First-principles data

IO$_{2}$SbTh$_{2}$ in P4mm, #99 by DFT (PBEsol) -> cell volume per atom 21.4 Å³ per atom